| Formula | Space group | Case | Functional | Remark | Result |
|---|---|---|---|---|---|
| rock-salt MgSe | - | K_{Mg} defect | r2SCAN, against HSE06's band edges | with a trapped carrier that spread in a larger cell | defect's acceptor level, above the valence-band top 0.47 eV; defect's deepest level, from the nearer band edge 0.47 eV |
| AsBr₄Cs | P2₁/c, No. 14 | - | r2SCAN+rVV10 | - | volume 35.5 Å³ per atom |
| TiAl3-type Pd₃Ta | - | (111) surface | LDA | - | work function 4.88 eV |
| La3Bi2Te | Immm | (010) surface | r2SCAN | - | surface energy 0.50 J/m² |
| C₄TaTi₃ | Pm-3m, No. 221 | (100) surface | r2SCAN | - | surface energy 1.74 J/m² |
| AsInS | P2₁/m, No. 11 | (100) surface | r2SCAN+rVV10 | - | surface energy 0.24 J/m² |
| Ag₂BaIn₂ | Pnma, No. 62 | (013) surface | r2SCAN | - | surface energy 0.69 J/m² |
| willemite (O₄SiZn₂) | - | Vac_{O}⁰ defect, O-rich chemical potentials | r2SCAN | - | formation energy 5.11 eV |
| F₅PdSr | C2/c, No. 15 | (100) surface | HSE06, as a correction to r2SCAN+rVV10 | - | ionisation energy by HSE06 8.81 eV; electron affinity by HSE06 at the most stable face 5.87 eV |
| Al₁₁Ti₅ | P4mm, No. 99 | (114) surface | RPBE | - | adsorption energy of whole N2 in RPBE -0.84 eV |
| CaCe2P3 | P-3m1 | - | r2SCAN | the magnetic order is undecided | net magnetic moment 0.17 μB per atom |
| La3SbI3 | I4132 | (110) surface | r2SCAN | - | surface energy 0.36 J/m² |